Calculated properties

compound & space group & method & result \\
\hline
Au1 O6 Sr1 Te1 & C2, monoclinic & r2SCAN meta-GGA & largest spin moment within a sphere 0.32 μB \\
Mn24 Ru5 & C2, monoclinic & r2SCAN meta-GGA & largest spin moment within a sphere 3.59 μB; mean spin splitting in the top 1 eV of filled states 0.027 eV; mean spin splitting in the bottom 1 eV of empty states 0.025 eV; largest spin polarisation of a current 14 %; best other order less best altermagnet 6.0 meV per magnetic atom \\
Cl6 Tl1 U1 & C2/m, monoclinic & r2SCAN+rVV10 & largest spin moment within a sphere 1.09 μB \\
Cr2 Li3 S6 Ti1 & C2/m, monoclinic & r2SCAN meta-GGA & largest spin moment within a sphere 2.72 μB \\
Fe1 Si1 Sr1 & P4/nmm, tetragonal & r2SCAN+rVV10 & largest spin moment within a sphere 2.44 μB \\
CuZnCoF6 & C2/c & r2SCAN+U & largest spin moment within a sphere 2.61 μB; best other order less best altermagnet -65 meV per magnetic atom \\
Bi1 O7 Ru2 & I2₁2₁2₁, orthorhombic & r2SCAN meta-GGA & largest spin moment within a sphere 1.12 μB; best other order less best altermagnet -84 meV per magnetic atom \\
Mn1 Pd6 Pt2 & C2/m, monoclinic & r2SCAN meta-GGA & largest spin moment within a sphere 4.10 μB \\
Pu1 Sn3 & Pm-3m, cubic & r2SCAN meta-GGA & largest spin moment within a sphere 5.26 μB \\
Ca2CoGa3 & P63/mmc & r2SCAN meta-GGA & largest spin moment within a sphere 1.33 μB; best other order less best altermagnet -50 meV per magnetic atom \\
Rb4Y3PuTe8 & R-3m & r2SCAN+rVV10 & largest spin moment within a sphere 4.97 μB \\
Co4 Ga3 Mn1 & R-3m, rhombohedral & r2SCAN meta-GGA & largest spin moment within a sphere 3.35 μB \\